{"formula": "C", "sg": "Fd-3m", "case": "B on C's site next to Ge on C's site, charge 0, C3v symmetry, atom: the defect's B, with 3 C and 1 Ge as neighbours", "xc": "DFT (r2SCAN)", "highest local vibrational mode (LVM) frequency with only this atom allowed to move [1/cm]": 1029, "ν̃_E (intermediate-stiffness axis, all other atoms fixed) [1/cm]": 1022, "ν̃_E (softest axis, all other atoms fixed) [1/cm]": 993}
{"formula": "β-Ga2O3", "case": "nearest-neighbor Mg_Ga–Zn_Ga pair, charge 0, spin 1, on the Ga site with 4 O at a mean 1.84 Å and the Ga site with 6 O at a mean 2.00 Å, about C1 symmetry, nucleus: Ga with 4 O at 1.81 to 1.89 Å, 1.89 Å from the atom with the most spin", "xc": "r2SCAN on HSE06 geometries", "remark": "the ground state is unsure", "nuclear quadrupole coupling constant (NQCC) of gallium-69 [MHz]": 24.2, "net unpaired spin inside the atomic Voronoi polyhedron [electrons]": -0.007}
{"formula": "unsupported monolayer h-BN", "case": "one impact of a neutral 25 eV H atom, along the surface normal, projectile path 0.71 Å from B and 0.73 Å from N, each at the top of the surface, 0 K slab, depths from the highest atom of the host, negative above it", "xc": "r2SCAN molecular dynamics", "remark": "one trajectory, not a mean", "ΔE_pot(t = 5.3 fs) [eV]": 8.20, "ΔE_pot(t = 6.4 fs) [eV]": 1.79, "ΔE_pot(t = 7.4 fs) [eV]": 1.37, "ΔE_pot(t = 8.4 fs) [eV]": 1.80, "ΔE_pot(t = 9.4 fs) [eV]": 2.36, "ΔE_pot(t = 49.6 fs) [eV]": 1.99}
{"formula": "NiAl(110)-supported Pt_6 cluster (bare support)", "case": "lowest-energy isomer identified, without surface reaction", "xc": "r2SCAN+rVV10", "remark": "this method missed its lab check; a larger cell may hold a lower, longer shape", "energy released per atom when isolated adatoms aggregate into the cluster (positive if exothermic) [eV]": 0.24, "E_f/atom, referenced to the bulk metal [eV]": 0.17, "average binding energy per atom of the supported cluster, free-atom reference (positive = bound) [eV]": 5.94, "fragmentation energy into adsorbed clusters of 4 and 2 atoms [eV]": 0.56, "fragmentation energy into adsorbed clusters of 3 and 3 atoms [eV]": 0.44}
{"formula": "amorphous In-Zn oxide (In:Zn = 1:5)", "case": "O atom (bonded to 4 Zn; 3.26 Å from the defect) at an O vacancy (charge 0; the missing O was bonded to 1 In and 3 Zn; nearest metals Zn at 1.3 Å, Zn at 1.5 Å, Zn at 2.1 Å, In at 2.6 Å and In at 3.4 Å)", "xc": "HSE06 on r2SCAN geometries", "remark": "such values missed their lab check; a learned potential made the glass; includes a lasting rearrangement of the glass; the sign means little, as η is near 1", "¹⁷O NMR quadrupolar coupling parameter C_Q [MHz]": -1.94}
{"formula": "gaseous PtF4I2", "xc": "ωB97M-V//ωB97X-D3(BJ)", "remark": "the singlet is spin-contaminated, so the true gap may be twice this; strong spin-orbit coupling is left out", "singlet–triplet gap (E_S − E_T) [kJ mol⁻¹]": 16.3}
{"formula": "CuAl", "sg": "C2/m", "case": "F at a vacancy of Cu near Cu on Al's site, replacing one 4i Al atom whose nearest neighbor is Cu at 2.43 Å, cell with β = 125°", "xc": "DFT (r2SCAN)", "point-defect relaxation volume from a 240-site supercell calculation [Å³]": 0.4, "nearest defect atom–Al distance [Å]": 1.83, "Bader charge of the F defect atom [e]": -1.02}
{"formula": "amorphous In-Zn-O with In:Zn = 2:1", "case": "O atom (bonded to 2 In and 2 Zn; 2.87 Å from the defect) at interstitial H (charge +1; as a hydroxyl; nearest metals Zn at 2.4 Å, In at 2.8 Å, In at 2.8 Å, In at 2.9 Å and In at 3.2 Å)", "xc": "HSE06 on r2SCAN geometries", "remark": "such values missed their lab check; a learned potential made the glass; the sign means little, as η is near 1", "¹⁷O NMR quadrupolar coupling parameter C_Q [MHz]": 1.88}
{"formula": "orthorhombic Pca2_1 Hf0.5Zr0.5O2 with Al and Gd on 6.25% and 6.25% of the cation sites and compensating V_O on 3.12% of the O sites", "case": "unstressed, one Hf14Zr14Al2Gd2O62 SQS, +P to −P along the lowest unconstrained path located, 32 f.u. switched", "xc": "HSE06 on r2SCAN+rVV10 geometries", "remark": "4f levels left out", "calculated E_g (at the transition state) [eV]": 5.50}
{"formula": "amorphous In-Ga-Zn oxide (In:Ga:Zn = 4:1:1)", "case": "O atom (bonded to 2 In and 2 Zn; to 2 In and 1 Zn without the defect; 2.90 Å from the defect) at an O vacancy holding two H (charge +2; as one H on metal and a hydroxyl; the missing O was bonded to 3 In and 1 Zn; nearest metals In at 2.1 Å, In at 2.3 Å, Zn at 2.3 Å, In at 2.6 Å and Ga at 3.3 Å)", "xc": "HSE06 on r2SCAN geometries", "remark": "such values missed their lab check; a learned potential made the glass; the sign means little, as η is near 1", "¹⁷O NMR quadrupolar coupling parameter C_Q [MHz]": 2.37}
{"formula": "amorphous In-Ga oxide (In:Ga = 2:1)", "case": "H atom (neighbours In at 1.85 Å (which has 5 O), In at 1.92 Å (5 O); nearest O at 2.82 and 2.83 Å) at an O vacancy holding one H (charge -1; as H on metal; the missing O was bonded to 2 In and 1 Ga; nearest metals In at 1.9 Å, In at 2.0 Å, Ga at 2.8 Å, In at 3.4 Å and In at 3.4 Å)", "xc": "DFT (r2SCAN)", "remark": "such values missed their lab check, which had only other elements; a learned potential made the glass; it may ionize in a larger cell; metals trap two of the electrons, and in HSE06 such forms are almost never as stable as charge +1; includes a lasting rearrangement of the glass", "²H quadrupole coupling constant C_Q [MHz]": 0.067, "quadrupolar asymmetry": 0.12}
{"formula": "hexagonal La2O3", "case": "nearest-neighbor Al_La–Ge_La pair, charge 0, spin 1/2, about C1 symmetry, nucleus: O with 5 La at 2.46 to 2.87 Å, 2.96 Å from the atom with the most spin", "xc": "PBEsol on HSE06 geometries", "remark": "this charge is never the stable one", "isotropic ¹⁷O hyperfine constant A_iso [MHz]": -15.1, "A_dip(¹⁷O) (A∥ = A_iso + 2A_dip) [MHz]": -8.13, "electric quadrupole interaction constant eQV_zz/h of O-17 [MHz]": 0.79, "net unpaired spin inside the atomic Voronoi polyhedron [electrons]": 0.061}
{"formula": "low-density amorphous InGaZnO4 (5.24 g/cm³)", "case": "O atom (neighbours Ga at 1.84 Å (which has 3 O), Ga at 1.85 Å (4 O), Zn at 2.13 Å (4 O); 3.4 Å from the defect) at an O vacancy holding one H (charge 0; as H on metal; the missing O was bonded to 2 Ga and 1 Zn; nearest metals Zn at 1.6 Å, Ga at 1.9 Å, Ga at 2.7 Å, Zn at 2.8 Å and Zn at 3.6 Å)", "xc": "HSE06 on r2SCAN geometries", "remark": "a learned potential made the glass; this form is never the stable one in HSE06", "site-projected s spin magnetisation (PAW sphere) [electrons]": 0.005, "atomic p spin population (PAW sphere) [electrons]": 0.053}
{"formula": "sapphire (Al2O3)", "case": "point defect Ru_i, charge +1, spin 1/2, about Ci symmetry, nucleus: O with 4 Al at 1.89 to 2.13 Å and 1 Ru at 2.08 Å, 2.08 Å from the atom with the most spin, mean of 4 alike", "xc": "r2SCAN on HSE06 geometries", "net unpaired spin inside the atomic Voronoi polyhedron [electrons]": 0.003}
{"formula": "OH-terminated α-cristobalite SiO2(101) bearing 4.9 single Si–OH groups per square nanometer", "case": "surface O atom (bonded to Si, and to Ga of the adsorbate; 0.3 Å below the adsorbate-free surface's top heavy atom) beside the adsorbed product of the step O-Ga(NMe2)2* + H → O-Ga(NMe2)* + HNMe2 (earlier: Ga(NMe2)3 monomer binds at O-H and loses NMe2 as HNMe2), surface coverage 0.61 nm⁻²", "xc": "PBEsol ΔSCF on r2SCAN+rVV10 geometries", "remark": "its lab check passed, but had no case like this; the product may have lower forms", "binding energy E_b of the oxygen 1s level with respect to the vacuum level of the surface without adsorbates (calibrated to one measured line) [eV]": 536.53, "O 1s binding energy shift relative to the substrate peak [eV]": -1.41}
{"formula": "gas-phase abstraction Rh(EtCp)(cod) + OH → Rh(cyclo[CH2CH2CHCHCH2CHCHCH])(EtCp) + H2O", "case": "cod: 1,5-cyclooctadiene", "xc": "ωB97M-V//ωB97X-D3(BJ)", "remark": "this method missed its lab check on activation energies", "activation enthalpy at 298 K relative to the separated reactants on the doublet surface [kJ mol⁻¹]": -4.2}
{"formula": "bromellite (BeO)", "case": "nearest-neighbor F_O–Li_Be pair, minimum-energy configuration at every charge state", "xc": "HSEsol", "remark": "the pair may not be bound; not checked against measurements", "lowest principal value of the defect elastic dipole, q = -2, Fermi energy at the valence-band maximum (expansion positive) [eV]": 14.4, "middle eigenvalue of the elastic dipole tensor, charge state -2, E_F at the valence band maximum (positive for lattice expansion) [eV]": 19.0, "P_max(q = -2, E_F = E_VBM), largest eigenvalue of the elastic dipole tensor (positive = expansion) [eV]": 28.3}
{"formula": "ferroelectric orthorhombic HfO2", "case": "nearest-neighbor N_O–Y_Hf pair, defect charge 0, O site with CN = 3, C1 point symmetry", "xc": "DFT (r2SCAN)", "N–O bond length at the defect [Å]": 1.549, "total magnetic moment (spin contribution) [μ_B]": 0}
{"formula": "reaction of the HF2⁻ anion with SiH(GeH3)2–OH (model compound for SiGe) that cleaves the Si–O linkage in water", "case": "extra explicit waters: 3, etchant: 1 M, mechanism: associative", "xc": "ωB97M-V/SMD//B3LYP-D4", "remark": "this method missed its lab check", "gas-phase electronic component of the free-energy barrier at 25 °C [kJ mol⁻¹]": -109.9, "implicit-solvent correction to the activation free energy at 25 °C [kJ mol⁻¹]": 94.4, "vibrational zero-point term in the activation Gibbs energy at T = 25 °C [kJ mol⁻¹]": 11.6, "finite-temperature enthalpy correction to the Gibbs free energy barrier (without ZPVE) at 25 °C [kJ mol⁻¹]": -1.6, "−TΔS‡ at 25 °C [kJ mol⁻¹]": 57.7}
{"formula": "trigonal V2N", "sg": "P-31m", "case": "vacancy-assisted Fe migration, substitutional on the V site, paired with a V vacancy, chemical potentials limited by the elemental phases or spontaneous vacancy formation, competing compounds neglected", "xc": "RPBE on r2SCAN geometries", "remark": "the same calculation in r2SCAN missed its lab check; diffusion in real samples may be far faster", "diffusion activation energy at the equilibrium vacancy concentration under V-rich conditions [eV]": 4.56, "diffusion activation energy at the equilibrium vacancy concentration under N-rich conditions [eV]": 3.29}
{"formula": "thermal ALD of Mo5Si3 on Si-terminated Mo5Si3(110) from Mo(N(CH3)2)4, then Si3H8", "case": "doses: 10 Pa for 2 s then 100 Pa for 10 s, with 5 s purges", "xc": "a mean-field microkinetic model on optB88-vdW//rev-vdW-DF2 (worse than guessing on published processes)", "remark": "this model missed its lab check; growth from the precursor alone may be false; the model has no sink for the precursor's carbon, so any that stays limits growth; saturation is unsure, as dense layers rebuild the surface; unlimited, CVD-like growth from an endless supply of gas, off the film's composition, with solid C favoured", "net Mo loading per cycle at T = 200 °C [atoms/nm²]": 0.32, "net Si loading per cycle at T = 200 °C [atoms/nm²]": 0.64}
{"formula": "amorphous In2O3", "case": "In atom (with a share of the trapped electrons; neighbours O at 2.18, 2.25, 2.25 and 2.26 Å; nearest metal In at 3.08 Å; 1.91 Å from the defect) at an O vacancy with one H 3.8 Å away (charge -1; as H on metal; the missing O was bonded to 3 In; the metals nearest to the vacant site are In at 1.8 Å, In at 1.9 Å, In at 2.2 Å, In at 3.5 Å and In at 3.5 Å)", "xc": "HSE06 ΔSCF on r2SCAN geometries", "remark": "not checked against measurements; a learned potential made the glass; it may ionize in a larger cell; metals trap two of the electrons, and in HSE06 such forms are almost never as stable as charge +1; without the cell's charged background, about 0.2 eV higher per unit of positive charge", "In 3d core-level binding energy shift relative to the In average in the defect-free film [eV]": -0.59}
{"formula": "trigonal Pt2Al3", "sg": "P-3m1", "case": "freestanding 1.17 nm (10-10) film, 10 atomic layers thick, Al-terminated top and bottom, current in the [0001] direction at 300 K", "xc": "PBEsol + non-self-consistent spin-orbit coupling on rescaled r2SCAN geometries", "remark": "not checked against measurements", "ballistic Landauer conductance per unit width at μ − E_F = -0.2 eV [G₀/nm]": 3.13, "ballistic Landauer conductance per unit width at μ − E_F = -0.1 eV [G₀/nm]": 3.09, "ballistic Landauer conductance per unit width at μ − E_F = +0.1 eV [G₀/nm]": 3.28, "ballistic Landauer conductance per unit width at μ − E_F = +0.2 eV [G₀/nm]": 3.44}
{"formula": "amorphous In-Ga-Zn oxide (In:Ga:Zn = 2:1:3)", "case": "O atom (of a hydroxyl; neighbours Zn at 2.00 Å (which has 4 O), Zn at 2.04 Å (4 O), In at 2.46 Å (6 O); H at 0.995 Å; 1.0 Å from the defect) at interstitial H (charge +1; as a hydroxyl; nearest metals Zn at 2.5 Å, Zn at 2.5 Å, Zn at 2.6 Å, In at 2.7 Å and In at 3.2 Å)", "xc": "DFT (r2SCAN)", "remark": "not checked against measurements; a learned potential made the glass; includes a lasting rearrangement of the glass; without the cell's charged background, about 0.2 eV higher per unit of positive charge; with the core hole its sign may differ", "initial-state O 1s core-level binding energy shift relative to the O average in the defect-free film [eV]": 1.13, "O 1s BE shift (initial state only, same atom, defective minus pristine) [eV]": 1.28}